First-principles data

formula & space group & functional & ε2^inter(3 eV) & ε2^inter(5 eV) \\
\hline
Yb-Ag-Al compound Yb3Ag2Al7 & No. 166 & r²SCAN & 16 & 5.7 \\